DFT results

According to r2SCAN+rVV10, ordered Hg<sub>0.25</sub>Cd<sub>0.75</sub>Te in P-43m has a phonon free energy F<sub>ph</sub>(50 K) of 15 meV/atom, a phonon free energy F<sub>ph</sub>(100 K) of 6 meV/atom, a phonon free energy F<sub>ph</sub>(200 K) of -28 meV/atom, a phonon free energy F<sub>ph</sub>(298 K) of -73 meV/atom, a phonon free energy F<sub>ph</sub>(600 K) of -258 meV/atom and a phonon free energy F<sub>ph</sub>(1000 K) of -562 meV/atom.
According to r2SCAN+rVV10, Y4Sb3 in I-43d has a phonon free energy F<sub>ph</sub>(50 K) of 22 meV/atom, a phonon free energy F<sub>ph</sub>(100 K) of 16 meV/atom, a phonon free energy F<sub>ph</sub>(200 K) of -9 meV/atom, a phonon free energy F<sub>ph</sub>(298 K) of -46 meV/atom, a phonon free energy F<sub>ph</sub>(600 K) of -202 meV/atom and a phonon free energy F<sub>ph</sub>(1000 K) of -470 meV/atom.
According to r²SCAN, Sn<sub>3</sub>Fe<sub>2</sub>Mn in Cmmm has a phonon free energy F<sub>ph</sub>(50 K) of 29 meV/atom, a phonon free energy F<sub>ph</sub>(100 K) of 25 meV/atom, a phonon free energy F<sub>ph</sub>(200 K) of 5 meV/atom, a phonon free energy F<sub>ph</sub>(298 K) of -26 meV/atom, a phonon free energy F<sub>ph</sub>(600 K) of -164 meV/atom and a phonon free energy F<sub>ph</sub>(1000 K) of -406 meV/atom.
At the r²SCAN level, SnSc<sub>3</sub>O in P4/mbm shows a phonon free energy F<sub>ph</sub>(50 K) of 40 meV/atom, a phonon free energy F<sub>ph</sub>(100 K) of 37 meV/atom, a phonon free energy F<sub>ph</sub>(200 K) of 23 meV/atom, a phonon free energy F<sub>ph</sub>(298 K) of -2 meV/atom, a phonon free energy F<sub>ph</sub>(600 K) of -118 meV/atom and a phonon free energy F<sub>ph</sub>(1000 K) of -331 meV/atom.